r2SCAN run on Y3PtIn3Sn2 (P-62m) (remark: metallic, and in good metals electrons carry most of the heat) finished: bulk/shear modulus ratio = 2.70, compressional wave velocity = 3.69 km s⁻¹, transverse elastic wave velocity vt = 1.84 km s⁻¹, average sound velocity = 2.06 km s⁻¹, Debye temperature TD = 212 K, minimum lattice thermal conductivity κ_min = 0.49 W/m-K
r2SCAN run on Sc3Se (Cmcm) (remark: metallic, and in good metals electrons carry most of the heat) finished: bulk/shear modulus ratio = 1.53, compressional wave velocity = 5.71 km s⁻¹, transverse elastic wave velocity vt = 3.38 km s⁻¹, average sound velocity = 3.74 km s⁻¹, Debye temperature TD = 402 K, minimum lattice thermal conductivity κ_min = 0.90 W/m-K
r2SCAN run on MoFePt4 (C2/m) (remark: metallic, and in good metals electrons carry most of the heat) finished: bulk/shear modulus ratio = 2.33, compressional wave velocity = 4.84 km s⁻¹, transverse elastic wave velocity vt = 2.53 km s⁻¹, average sound velocity = 2.83 km s⁻¹, Debye temperature TD = 343 K, minimum lattice thermal conductivity κ_min = 0.91 W/m-K
r2SCAN run on CoIn6Sn2 (P-62m) (remark: metallic, and in good metals electrons carry most of the heat) finished: bulk/shear modulus ratio = 4.24, compressional wave velocity = 2.95 km s⁻¹, transverse elastic wave velocity vt = 1.25 km s⁻¹, average sound velocity = 1.42 km s⁻¹, Debye temperature TD = 146 K, minimum lattice thermal conductivity κ_min = 0.37 W/m-K